Simulation summary

perovskite TlCrO3, (010) slab, top layer O, then Cr, from the bulk band edges; r2SCAN+U; VBM depth below vacuum: 5.76 eV
β-Mn2V2O7, (010) slab, top layer Mn, then 2 O, from the bulk band edges; HSE06; VBM depth below vacuum: 6.25 eV; vs experimental value: Mn2V2O7 (phase not stated): ionisation energy 5.5 eV (n-type film, UPS)
Bi2MnSe4 (C2/m, no. 12), (31-2) slab, top layer Se, then Bi, from the bulk band edges; HSE06; VBM depth below vacuum: 5.13 eV
TaBO4 (I41/amd, no. 141), (112) slab, top layer O, then O and TaB, from the bulk band edges; HSE06; VBM depth below vacuum: 9.04 eV
Sr2ZnO3 (Pnma), (101) surface, ending in Sr over 2 O and Sr, from the bulk band edges; HSE06; VBM depth below vacuum: 3.36 eV
Er(OH)2Cl (P21/m), (10-1) surface, ending in O over H, from the bulk band edges; r2SCAN+rVV10 (remark: 4f levels left out); VBM depth below vacuum: 6.72 eV
Tl2CdGeTe4 (I-42m), (100) surface, ending in 2 Te over Tl2CdGe, from the bulk band edges; HSE06; VBM depth below vacuum: 5.36 eV
β-Li3TaO4 (C2/c, no. 15), (110) slab, top layer Li2O2, then Li, from the bulk band edges; HSE06; VBM depth below vacuum: 6.97 eV